First-principles data

With DFT-PBEsol, we obtain for trigonal LaYO<sub>3</sub> (P3m1) a formation energy per atom of -3.52 eV/atom.